Calculated properties

## Ga4Zn3PtLa2 (P-4m2, tetragonal)
HSE results
density of states within about 0.4 eV of the Fermi energy: 0.365 states/eV per atom

## CrPd5Te (P4/mmm)
vdW-DF-cx results
remark: not the ground state
density of states within about 0.4 eV of the Fermi energy: 0.861 states/eV per atom
degree of spin polarisation around EF: 62.78 %
largest on-site spin moment: 3.348 μ_B

## HfTaSe2Te2 (P2/m), Lu substituting for Hf, 1 in 4
rVV10 results
density of states within about 0.4 eV of the Fermi energy: 0.430 states/eV per atom

## Au2MgCaBa (I-4m2, tetragonal), V_Ca⁰ center, cell size N_atoms = 25
HSE results
density of states within about 0.4 eV of the Fermi energy: 0.498 states/eV per atom

## InY3La12 (P4/mmm, tetragonal)
r²SCAN results
density of states within about 0.4 eV of the Fermi energy: 1.392 states/eV per atom

## Ti5S4 (I4/m, tetragonal)
DFT-LDA results
density of states within about 0.4 eV of the Fermi energy: 0.761 states/eV per atom

## MAX-phase GaV2C
DFT-LDA results
density of states within about 0.4 eV of the Fermi energy: 0.542 states/eV per atom

## CsCl-type AlPd, Hf_Pd center, with 12.5% hafnium
WC results
density of states within about 0.4 eV of the Fermi energy: 0.330 states/eV per atom

## Au3Mg4As (R-3m, rhombohedral), Ag_Au center (14-fold site), 1 out of 12
WC results
density of states within about 0.4 eV of the Fermi energy: 0.274 states/eV per atom

## HfScSb (P4/nmm, tetragonal), Ge_Sb center, 1 out of 8
optB88-vdW results
density of states within about 0.4 eV of the Fermi energy: 0.818 states/eV per atom

## Ti4ZrSe10 (P-3m1, trigonal), V_Se⁰ center (site 3 of 5), cell size N_atoms = 45
r²SCAN+D3(BJ) results
density of states within about 0.4 eV of the Fermi energy: 0.395 states/eV per atom

## Ni4MnCe (F-43m, cubic), Er_Ce center, 1 out of 4
GGA-PBEsol results
density of states within about 0.4 eV of the Fermi energy: 1.139 states/eV per atom
degree of spin polarisation around EF: -44.86 %
total spin magnetic moment of the cell: 22.84 μ_B
largest on-site spin moment: 3.785 μ_B

## AlB2-type niobium diboride, V_B⁰ center, cell size N_atoms = 24
GGA-PBEsol results
density of states within about 0.4 eV of the Fermi energy: 0.283 states/eV per atom

## CuO (P42/mmc), Ge substituting for O, 12.5% Ge
vdW-DF3-opt1 results
density of states within about 0.4 eV of the Fermi energy: 0.479 states/eV per atom

## Ca4LaSe5 (I4/mmm), neutral Se vacancy (next to 6 Ca), 30-atom cell
vdW-DF3-opt2 results
density of states within about 0.4 eV of the Fermi energy: 0.250 states/eV per atom

## Sr3Pd4Sb4 (Immm), neutral Sr interstitial, 33-atom cell
HSE results
density of states within about 0.4 eV of the Fermi energy: 0.353 states/eV per atom